| Crystal | System | Method | d_max(Cl-Si) within the adsorbate [angstrom] | d(Si–H) in the adsorbate [angstrom] |
|---|---|---|---|---|
| adsorbed SiHCl3 on the silicon-terminated (110) surface of Mo3Si already bearing 3.7 PF3 per square nanometer | simulation cell of 1.35 nm² in the surface plane | rev-vdW-DF2 | 2.05 | 1.49 |